Calculated properties

Q: What does HSE06 give for GaAl₃As₃Sb [Cm]?
A: The unit cell dimension a is 13.60 Å, the lattice parameter b is 4.101 Å, the length of lattice vector c is 7.105 Å, the density ρ is 4.232 g/cc, the average nearest-neighbor distance ⟨dNN⟩ is 2.481 Å and the cell angle beta (conventional cell) is 100.1 °.

Task: estimate the HSE06 result for MgGeSe₂ [P3̄m1].
Answer: formation energy -0.71 eV per atom

Q: What does PET-OMAD-S (machine-learned potential) give for In₂AlNAs₂ [I4̄m2]?
A: The average volume per atom is 21.7 Å^3/atom.

Q: What does HSE06 give for TiPd₂ [I4/mmm]?
A: The average volume per atom is 15.2 Å^3/atom.

Q: What does r²SCAN+D3(BJ) give for Rb2VF4 [I4/mmm]?
A: The formation energy is -3.07 eV per atom.

Q: What does r2SCAN give for InAlPSb [Pmm2] (at the lattice parameters of InGaPSb)?
A: The average nearest-neighbor distance ⟨dNN⟩ is 2.567 Å and the Al-site bond length averaged over the 4 nearest neighbours is 2.497 Å.

Task: estimate the PBEsol result for FrCsRb₂Pt₂H₄ [Amm2].
Answer: directionally averaged hole effective mass (harmonic mean) 0.903 m_e, Voigt–Reuss–Hill shear modulus 6.63 GPa, Hill-averaged Young's modulus 17.53 GPa, Γ-point frequency of the computational cell's topmost phonon branch 1976 cm-1, formation energy referenced to the Amm2 phases of Fr₃CsPt₂H₄ and CsRb₃Pt₂H₄ 3.002 meV atom⁻¹ and Poisson's ratio (Hill) 0.322

Task: estimate the PBEsol result for In₂GeTe [I4̄2d] ((001)-plane biaxial strain: -0.8%).
Answer: average volume per atom 32.0 Å^3/atom

Q: What does LDA give for ZrCuAl₂ [P4/mmm]?
A: The average volume per atom is 15.5 Å^3/atom.

Task: estimate the HSE06+BSE result for MnAlF₅ [Immm].
Answer: Eb^exc of the direct-exciton ground state 2.319 eV and refractive index at 589 nm including excitonic effects 1.405

Task: estimate the HSE06+D3 result for 2H-WS₂ [P6₃/mmc] (strained +2.25% in shear between [0001] and [11̄00]).
Answer: lowest Γ-point phonon frequency excluding acoustic modes (imaginary reported as negative) 20.03 cm-1

Task: estimate the rSCAN result for GaBP₂ [P4̄m2] ((110)-plane biaxial strain: -1.2%).
Answer: average volume per atom 15.4 Å^3/atom

Q: What does rVV10 give for BiAsTe3 [Cm] (remark: doubtful)?
A: The directionally averaged hole effective mass (harmonic mean) is 0.354 m_e.

Task: estimate the BEEF-vdW result for D019 WCo₃.
Answer: net magnetic moment μ 0.24 μB/atom

Q: What does WC give for CaPdAuZn [R3m] (at the lattice parameters of CaPdCuZn)?
A: The DOS within ~0.2 eV of EF is 0.353 states/eV per atom and the mean Fermi speed is 7.669 10⁵ m/s.

Task: estimate the LDA result for CuAlSnSe₄ [I4̄] ((001)-plane biaxial strain: -2%).
Answer: average volume per atom 23.1 Å^3/atom

Task: estimate the GW (G₀W₀@HSE06) result for Zr₂SSe₃ [P1].
Answer: computed band gap 1.30 eV

Q: What does r²SCAN+SOC give for Sc₂Zn₄AlGa₃ [C222]?
A: The average volume per atom is 16.8 Å^3/atom.

Q: What does BEEF-vdW give for NiNb [P2₁/m]?
A: The average volume per atom is 14.5 Å^3/atom.

Q: What does PET-MAD-S 1.6 (machine-learned potential) give for Cd3HgSe2STe [Cm]?
A: The polycrystalline shear wave velocity is 1.528 km s⁻¹ and the ΘD (elastic) is 165.6 K.

Task: estimate the HSE06 result for HfAu₄ [I4/m] (ε_[001] = +1%, uniaxial).
Answer: DOS within ~0.2 eV of EF 0.191 states/eV per atom, E_strained − E_unstrained 0.174 meV atom⁻¹ and uniaxial stress (tension positive) 0.424 GPa

Q: What does PBEsol give for Sn₄SSeTe₂ [Pmm2]?
A: The average volume per atom is 28.0 Å^3/atom.

Task: estimate the r2SCAN result for Cd₃MgSe₃Te [P3m1].
Answer: directionally averaged hole effective mass (harmonic mean) 0.419 m_e

Q: What does PET-OMAD-S (machine-learned potential) give for TiSiC₂ [P3m1]?
A: The average volume per atom is 11.6 Å^3/atom.

Task: estimate the PBEsol result for Ga₂Al₂PAs₃ [Fmm2] ((001)-plane biaxial strain: +1.5%).
Answer: lowest Γ-point phonon frequency excluding acoustic modes (imaginary reported as negative) 87.88 cm-1

Q: What does r2SCAN give for AuZn [P4/nmm]?
A: The DOS within ~0.4 eV of EF is 0.307 states/eV per atom.

Q: What does r2SCAN give for Nb₂ZnC [P6₃/mmc]?
A: The formation energy is -0.46 eV per atom.

Task: estimate the r2SCAN result for Cs₄BeAs₂ [R3̄m] (at the lattice parameters of Cs₄BeP₂).
Answer: low-frequency dielectric constant 8.1

Task: estimate the HSE06 result for NiSi2 [Fm-3m].
Answer: DOS within ~0.4 eV of EF 0.239 states/eV per atom

Task: estimate the GFN1-xTB (tight binding) result for Al₄P₂AsSb [Amm2] ((001)-plane biaxial strain: +1.5%).
Answer: average volume per atom 22.5 Å^3/atom

Task: estimate the r2SCAN result for SrAgF₄ [I4/mcm].
Answer: computed band gap 0.00 eV

Task: estimate the HSE06 result for VMnGa [I4mm] (ε_[001] = +1.5%, uniaxial).
Answer: computed band gap 0.00 eV